{"compound": "ordered Ba0.5Ca0.5Au(110) surface", "space_group": "P4/mmm", "system": "8.0 Å film", "method": "MACE-MPA-0 (machine-learned potential)", "specific surface energy [J/m^2]": 0.4}
{"compound": "Ca5SrO6", "space_group": "C2/m", "system": "substitutional sodium on the calcium site (site 1 of 3), 1 in 15", "method": "hybrid DFT (HSE06)", "remark": "doubtful", "net spin magnetic moment per cell [Bohr magnetons]": 1}
{"compound": "In5CuY", "space_group": "P4/mmm", "system": "neutral native yttrium interstitial, 28-atom cell", "method": "DFT (PBEsol)", "mean density of states in a window of roughly ±0.4 eV centred on EF [states/eV per atom]": 0.381}
{"compound": "FeV3Nb2", "space_group": "R-3m", "system": "substitutional osmium on the iron site, 1 in 4", "method": "DFT (PBEsol)", "mean density of states in a window of roughly ±0.4 eV centred on EF [states/eV per atom]": 1.009}
{"compound": "Ga2Co3Gd", "space_group": "P6/mmm", "system": "neutral missing gallium atom, 36-atom cell, from the pure elements", "method": "DFT (r2SCAN)", "remark": "doubtful", "E_form [eV]": 2.3}
{"compound": "YP5", "space_group": "P2_1/m", "system": "substitutional strontium on the yttrium site, 1 in 6", "method": "hybrid DFT (HSE06)", "substitutional energy [eV]": 1.8}
{"compound": "GaAu2Ba5", "space_group": "Fmmm", "system": "substitutional lithium on the gold site, 1 in 8", "method": "vdW-DF-C09", "mean density of states in a window of roughly ±0.4 eV centred on EF [states/eV per atom]": 0.952}
{"compound": "SnTi2NbS8", "space_group": "C2", "method": "rVV10", "remark": "without LO-TO splitting", "highest-frequency Γ mode without LO–TO splitting [cm⁻¹]": 352}
{"compound": "MgCu2O3", "space_group": "Pmmn", "method": "AM05", "mean density of states in a window of roughly ±0.4 eV centred on EF [states/eV per atom]": 0.359}
{"compound": "AgAu4Pt(010) surface", "space_group": "Cmc2_1", "system": "22.1 Å film", "method": "DFT (PBEsol)", "mean density of states in a window of roughly ±0.2 eV centred on EF [states/eV per atom]": 0.366}
{"compound": "In2Sc3Mg", "system": "thin film exposing the (10-10) face, about 9 Å thick ({211} on the underlying cubic axes), with Ga for the outermost In", "method": "hybrid DFT (HSE06)", "theoretical Eg [eV]": 0.0}
{"compound": "BiInS", "space_group": "C2/m", "system": "nanosheet, 1 layer", "method": "MS-PBEl", "E_vac − E_CBM [eV]": 3.3}
{"compound": "Os2PuSi2", "space_group": "I4/mmm", "method": "hybrid DFT (HSE06)", "mean density of states in a window of roughly ±0.2 eV centred on EF [states/eV per atom]": 0.421, "spin polarization ratio near the Fermi energy [%]": 3.52, "maximum atom-resolved spin moment [Bohr magnetons]": 4.802}
{"compound": "Ga5InZn2Sr2", "space_group": "C2", "method": "DFT (LDA)", "remark": "doubtful: it includes the strain energy of another functional's geometry", "formation energy per atom [eV atom⁻¹]": -0.4}
{"compound": "Sr2Bi2O2Te3", "space_group": "C2/m", "system": "neutral He interstitial, 27-atom cell, from the pure elements", "method": "DFT (r2SCAN)", "E_form [eV]": 0.7}
{"compound": "GaO", "space_group": "Immm", "method": "PBEsol+D3", "remark": "doubtful: it includes the strain energy of another functional's geometry", "formation energy per atom [eV atom⁻¹]": -1.6}